DFT results

| Compound | Symmetry | System | Method | Remark | Result |
|---|---|---|---|---|---|
| BaAu₂GaAl | No. 119 | (100)-oriented surface, thickness t = 6.7 Å | r²SCAN | - | WF 3.3 eV |
| In₂GaNSb₂ | No. 156 | (112̄0)-oriented surface, thickness t = 8.2 Å | HSE06 | - | calculated direct band gap 0.549 eV |
| Ra₂FeTaO₆ | No. 225 | - | r2SCAN+rVV10 | not the ground state | largest local magnetic moment (spin contribution) 4.093 μ_B |
| HfPd5Zn | P4/mmm | - | PBEsol | - | DOS within ~0.4 eV of E_F 0.613 states/eV per atom |
| Nb2Au3 | I4/mmm | (110) surface, 6.1 Å film | HSEsol | doubtful: it includes the strain energy of another functional's geometry | surface energy 2.0 J m-2 |
| MgSc₂Pd₃ | No. 123 | neutral vacant palladium site (Va_{Pd}) (next to 6 Pd and 8 Sc), 24-atom simulation cell | optB86b-vdW | - | DOS within ~0.4 eV of E_F 0.600 states/eV per atom |
| CaRh₂Al₂ | No. 127 | - | r²SCAN | - | a 7.442 Å; unit-cell parameter c 2.913 Å; D_calc 6.171 g/cc; mean nearest-neighbor separation 2.648 Å; shortest interatomic distance 2.604 Å |
| Nb₅VIrAu | No. 25 | - | LDA | - | calculated energy gap 0.0 eV |
| AgCo₃CuAl₃ | No. 99 | - | PBEsol | - | DOS within ~0.4 eV of E_F 0.733 states/eV per atom; DOS spin polarization near E_F -52.24 %; largest local magnetic moment (spin contribution) 1.648 μ_B |
| Sr2HfSnO6 | P21/c | Nb substituting for Hf, 1 in 4 | HSE06 | - | calculated largest energy gap near the Fermi level 3.615 eV; calculated occupied-unoccupied gap 1.933 eV; net μ_spin per cell 1 μ_B; largest local magnetic moment (spin contribution) 0.758 μ_B |
| ordered In₀.₅Ga₀.₅P₀.₅Sb₀.₅ | No. 8 | aluminum-on-indium substitution (Al_{In}) (next to 1 P and 3 Sb), site fraction 1/9 | HSE06 | - | calculated largest energy gap near the Fermi level 0.543 eV; calculated occupied-unoccupied gap 0.543 eV |
| Pt₃Pd₂Ga | No. 12 | - | r²SCAN | - | atomic volume 15 Å³ per atom |